When Er6MnBi2 [P-62m] is calculated with r2SCAN+rVV10, the C11 is 110 GPa, the C12 is 44.6 GPa, the C13 is 41.5 GPa, the C33 is 80.4 GPa and the C44 is 48.0 GPa.
When Cu3Ni4NbO12 [No. 8] is calculated with HSE06 hybrid DFT, the max. abs. magnetic moment per Ni atom (within atomic spheres) is 1.32 μ_B, the max. abs. magnetic moment per Cu atom (within atomic spheres) is 0.61 μ_B and the max. abs. magnetic moment per O atom (within atomic spheres) is 0.10 μ_B.
We ran r2SCAN meta-GGA on La3RuPt2Sn3 [P-62m] and found that its optical absorption per unit volume of a small spherical particle in water between 400 and 700 nm is 12 μm²/μm³ and its optical absorption per unit volume of a small spherical particle in water between 700 and 1350 nm is 5.0 μm²/μm³.
We ran r2SCAN meta-GGA on Sr2ZnIrO6 [I4/m] and found that its elastic shear modulus is 40.8 GPa, its Young's modulus (Y) is 112 GPa, its Poisson's ratio is 0.38, its crystallographic density D_x is 7.11 g/cm³, its inverse volume compressibility is 150 GPa and its elastic anisotropy (universal index) is 0.79.
We ran r2SCAN meta-GGA on MgCrTeO6 [P-31c] and found that its modulus of the oxygen nuclear quadrupole coupling e²Qq/h is 7.14 MHz and its highest nuclear quadrupole resonance frequency of oxygen is 2.09 MHz.
We ran r2SCAN meta-GGA on Y3Mg3CuSi2 [No. 189] and found that its C11 is 136 GPa, its C12 is 27.8 GPa, its C13 is 54.2 GPa, its C33 is 117 GPa and its C44 is 75.2 GPa.
When SrCaBiCmO6 [P-1] is calculated with r2SCAN meta-GGA, the electric field gradient V_zz at Sr is -4.56 ×10²¹ V/m², the asymmetry parameter η of the Sr EFG tensor is 0.29, the modulus of the strontium nuclear quadrupole coupling e²Qq/h is 33.6 MHz, the highest nuclear quadrupole resonance frequency of strontium is 5.56 MHz, the electric field gradient V_zz at Ca is -3.63 ×10²¹ V/m² and the asymmetry parameter η of the Ca EFG tensor is 0.34.
When Ca2PdAuN [No. 123] is calculated with r2SCAN meta-GGA, the plasma frequency ω_p is 3.09 eV, the root-mean-square Fermi velocity is 4.58 ×10⁵ m/s, the ρ_0 × λ is 26.3 ×10⁻¹⁶ Ω m², the lowest plasma frequency ω_p is 2.16 eV, the max. plasma freq. is 4.40 eV and the resistivity × MFP along the best axis is 13.7 ×10⁻¹⁶ Ω m².
We ran r2SCAN meta-GGA on Y3BiS6 [No. 11] and found that its inverse volume compressibility is 62.6 GPa.
We ran r2SCAN+rVV10 on Ra2NiSb2 [No. 12] and found that its ⟨q_Bader⟩(Ra) is 1.28 e, its ⟨q_Bader⟩(Ni) is -0.41 e and its ⟨q_Bader⟩(Sb) is -1.08 e.
We ran r2SCAN+rVV10 on BaLaAs2S6 [No. 14] and found that its C44 is 22.7 GPa, its C55 is 25.7 GPa, its C66 is 16.5 GPa, its C15 is 7.7 GPa, its C25 is 2.2 GPa and its C35 is 5.8 GPa.
We ran r2SCAN meta-GGA on Ti4MoC4N [R-3m] and found that its electric field gradient V_zz at Mo is -4.48 ×10²¹ V/m², its asymmetry parameter η of the Mo EFG tensor is 0.00, its modulus of the molybdenum nuclear quadrupole coupling e²Qq/h is 2.38 MHz, its highest nuclear quadrupole resonance frequency of molybdenum is 0.715 MHz, its electric field gradient V_zz at N is -0.35 ×10²¹ V/m² and its asymmetry parameter η of the N EFG tensor is 0.00.
We ran r2SCAN meta-GGA on Ca2Zn4Ge3Si [P-4m2] and found that its mean Ca Bader volume is 14.3 Å3, its mean Zn Bader volume is 16.2 Å3, its mean Ge Bader volume is 24.2 Å3 and its mean Si Bader volume is 21.8 Å3.
When Pd6Ge2Sb [No. 189] is calculated with r2SCAN meta-GGA, the electric field gradient V_zz at Ge is 11.0 ×10²¹ V/m², the asymmetry parameter η of the Ge EFG tensor is 0.00, the modulus of the germanium nuclear quadrupole coupling e²Qq/h is 52.1 MHz, the highest nuclear quadrupole resonance frequency of germanium is 8.68 MHz, the electric field gradient V_zz at Sb is 11.6 ×10²¹ V/m² and the asymmetry parameter η of the Sb EFG tensor is 0.00.
When AgCuHg2F8 [No. 2] is calculated with r2SCAN shifted to the HSE06 gap, the refractive index at 589 nm for light polarized at 35° to b is 1.70, the RI at 589 nm (vibration direction 39° from a) is 1.90 and the n(589 nm) at 10° from c is 2.02.
We ran r2SCAN+U on LiBaMnO3 [Cmcm] and found that its spacing between the uppermost valence band and the next one of like spin is 0.42 eV.